Simulation summary

HSE run on θ-Al2O3 (C2/m), Mg on Al's site next to Mg on Al's site, charge 0, spin 1, on the Al site with 6 O at a mean 1.93 Å and the Al site with 6 O at a mean 1.93 Å, about Ci symmetry, nucleus: O with 3 Al at 1.77 to 1.88 Å, 2.61 Å from the atom with the most spin, mean of 2 alike finished: isotropic ¹⁷O hyperfine coupling a = -5.66 MHz, axial ¹⁷O hyperfine coupling b (A∥ = a + 2b) = -5.01 MHz, quadrupole coupling eQVzz/h of ¹⁷O = 3.81 MHz, field-gradient asymmetry η = 0.37, net spin on the atom (in its Voronoi cell) = 0.055 electrons, net s spin on the atom (in its PAW sphere) = 0.002 electrons
HSE run on monoclinic HfO2 (P2_1/c, monoclinic), lithium–nitrogen defect pair (Li_i–N_O), charge -1, spin 1/2, on the O site with 4 Hf at a mean 2.20 Å, about C1 symmetry, nucleus: O with 4 Hf at 2.10 to 2.27 Å, 2.22 Å from the atom with the most spin (remark: this charge is never the stable one) finished: isotropic ¹⁷O hyperfine coupling a = -9.93 MHz, axial ¹⁷O hyperfine coupling b (A∥ = a + 2b) = -7.80 MHz, net spin on the atom (in its Voronoi cell) = 0.082 electrons, net s spin on the atom (in its PAW sphere) = 0.001 electrons, net p spin on the atom (in its PAW sphere) = 0.027 electrons